1. AgLu2NaO4 (No. 164): r2SCAN+rVV10, without spin-orbit coupling, averaged at 300 K, over all directions average hole effective mass 3.00 m0
2. GaCsSe2 (No. 12): r2SCAN+rVV10, without spin-orbit coupling, averaged at 300 K, over all directions average hole effective mass 1.58 m0
3. SrNa2TeI2 (No. 59): r2SCAN+rVV10, without spin-orbit coupling, averaged at 300 K, over all directions average hole effective mass 0.94 m0
4. CdAs2O6 (No. 162): r2SCAN+rVV10, averaged at 300 K average hole effective mass 1.68 m0